DFT results

With DFT-PBEsol, we obtain for Sc-doped orthorhombic Pbcn Hf₀.₇₅Zr₀.₂₅O₂ with 12.5% of cation sites doped and charge-compensating O vacancies on 3.12% of O sites (fully relaxed Hf₂₁Zr₇Sc₄O₆₂ supercell, one special quasi-random structure) (remark: not checked against measurements) a pseudocubic lattice parameter, shortest axis of 4.950 Å, an intermediate axis length of the pseudocubic unit cell of 5.200 Å and a longest pseudocubic axis of 5.642 Å.
Calculations on an O vacancy with added 2 H near the interface of SiO2 on Si(001) (model 2) (0.2 Å from interface 1 on the amorphous SiO₂ side) with DFT-HSE06 (remark: one site in one model; not checked against measurements) yield a binding energy against dissociation into 2 free H atoms (positive = bound), with charge +2 conserved of 5.88 eV, a binding energy against dissociation into 2 free H atoms (positive = bound), with charge +1 conserved of 6.00 eV, a binding energy against dissociation into 2 free H atoms (positive = bound), with charge 0 conserved of 5.65 eV, a binding energy relative to 2 free H atoms (positive if bound), Fermi level at the VBM of Si of 5.65 eV, an Eb(2 H), free-atom reference, positive if bound, EF = E_VBM + Eg/2 of Si of 5.65 eV and an E_bind (positive = bound) referenced to 2 H atoms in vacuum, EF = EC of Si of 5.65 eV.
With r2SCAN+rVV10, we obtain for a 4-atom Fe cluster on β-Si3N4(10-10) with 4.5 NH2 and 4.5 NH per nm² (remark: this method missed its lab check; reactions weren't searched for, so a lower one may exist) a relative energy of the surface-bond-cleaving geometry versus the lowest-lying intact geometry of -1.15 eV.
With r2SCAN molecular dynamics, we obtain for a recoiling O atom in HfO2 (monoclinic baddeleyite structure, axes a < b < c, β = 99°, bonded to 3 Hf, 192-atom cell at 0 K, kicked about 3° off [100], 34° from pointing at a bonded neighbour, on a line that passes 1.1 Å from the O atom 2.8 Å ahead, one trajectory after a recoil of 27.1 eV) a number of hafnium vacancies remaining of 0.00, a number of oxygen vacancies remaining of 1, a number of displaced atoms remaining (interstitial, off-site or antisite) of 2, a N_repl (same-species replacements) of 1 and a final PKA distance d_final from its starting site of 4.6 Å.
With LAK + Landauer transport, we obtain for N at the grain boundary of a Σ3 (110) twist bicrystal of bcc W (interstitial solute, 4.69×10¹⁴ atoms/cm²) (remark: the same calculation in r2SCAN missed its lab check on pure metals' clean boundaries; the functionals differ widely on the added resistance; may not be converged) an additional specific resistance due to the solute of -0.54 fΩ m², an ASR (area-specific resistance) of 1.53 fΩ m², a mean electron reflection probability of 51.7 % and a specific Landauer conductance (per unit area) of 0.3378 ×10¹⁵ S/m².
Calculations on an O atom (bonded to 3 In and 1 Ga; 2.72 Å from the defect) at an O vacancy holding one H (charge +1; as H on metal; the missing O was bonded to 3 In and 1 Ga; nearest metals Ga at 1.8 Å, In at 2.2 Å, In at 2.5 Å, In at 2.8 Å and In at 3.6 Å) in amorphous InGaZnO_x (In/Ga/Zn molar ratio 10/1/1) with DFT-r2SCAN (remark: such values missed their lab check; a learned potential made the glass; the structure isn't a minimum in HSE06) yield an electric quadrupole coupling constant C_Q of the O-17 nucleus of -2.59 MHz and an asymmetry ηQ of the quadrupole coupling tensor of 0.19.
With DFT-HSE06, we obtain for the Hf(Al)–Ca(Al) center in corundum (alumina) (charge +2, spin 1, about C1 symmetry, nucleus: O with 3 Al at 1.87 to 1.94 Å, 1 O at 2.13 Å and 1 Ca at 2.14 Å, 5.83 Å from the atom with the most spin) an oxygen-17 hyperfine interaction tensor eigenvalue closest to zero of 2.31 MHz, a principal component of A(¹⁷O) with the second-largest magnitude of 2.48 MHz, an oxygen-17 hyperfine interaction tensor eigenvalue farthest from zero of -108 MHz and a core-polarisation term of the isotropic ¹⁷O HFCC of 30.6 MHz.
With rev-vdW-DF2, we obtain for Zr(CH₃C(CH₂)CH₃)I3* → ZrI₃* + CH₃C(CH₂)CH₃* on the Al-terminated D0_23-ZrAl₃(110) surface (remark: this method missed its lab check; only an estimate, as no saddle converged) an activation energy from the adsorbed reactant of 0.97 eV.